Simulation summary

Within revPBE+D3(BJ), SrHgPBr in Pmm2 (remark: without LO-TO splitting) is found to have a highest-frequency Γ mode without LO–TO splitting of 320 cm^-1.

WMoO₆ in Fm-3m ((001) in-plane biaxial strain of +1%) was studied in PBEsol, where its energy relative to the unstrained structure equals 2.915 meV/atom and its mean in-plane stress (negative in compression) equals 5.485 GPa.

Ta₂VN₃ in P-6 was studied in PET-OMat-S (machine-learned potential) (remark: without LO-TO splitting), where its highest-frequency Γ mode without LO–TO splitting equals 657 cm^-1.

AlCo₂Ni in P2₁/m was studied in PBEsol, where its net spin moment equals 0.66 μ_B/atom.